Computed values

- monoclinic zirconia, Co dopant on a Zr site (Co_Zr), charge -2, spin 3/2, about C1 symmetry, nucleus: Zr with 7 O at 1.97 to 2.34 Å, 3.85 Å from the atom with the most spin: DD-PBE0 on HSE06 geometries (remark: hardly checked against measurements for such a metal; the isotropic part lacks core polarization) ⁹¹Zr dipolar hyperfine term T (A∥ = a_iso + 2T) -0.26 MHz
- ordered Hf0.5Zr0.5O2 in Pc, O-W pair (O_i–W_Hf), polar orthorhombic phase, Hf and Zr in alternate (001) planes, charge +1, spin 1/2, about C1 symmetry, nucleus: Zr with 8 O at 2.13 to 2.46 Å, 4.4 Å from the atom with the most spin: r²SCAN on HSE06 geometries (remark: hardly checked against measurements for such a metal; this charge is never the stable one; the isotropic part lacks core polarization; in a test radical the isotropic part was over 25% off the all-electron value) ⁹¹Zr dipolar hyperfine term T (A∥ = a_iso + 2T) -2.76 MHz